First-principles data

crystal; space group; case; method; remark; result
InAl3As2Sb2; P3m1; Sn substituting for As (next to 4 Al), 1 in 8; LAK; -; "calculated widest band gap in the vicinity of the Fermi level 0.716 eV; calculated E_gap (HOMO-LUMO) 0.000 eV"
Sr2NiO3Cl; P4/nmm; (100) surface, 9.5 Å film; HSE06; doubtful: it includes the strain energy of another functional's geometry; γ_surf 0.8 J/m²
Al5P2Sb3; Imm2; -; LDA; doubtful: it includes the strain energy of another functional's geometry; formation enthalpy -0.3 eV/atom
TiMoReS6; -; neutral sulfur vacancy (next to 2 Mo and 1 Ti) in a sheet, 27-atom cell; r2SCAN; -; "separation of the outermost nuclei along the surface normal 3.157 Å; average outward displacement of the defect's nearest neighbors 0.117 Å; maximum change in position of a host atom 0.336 Å"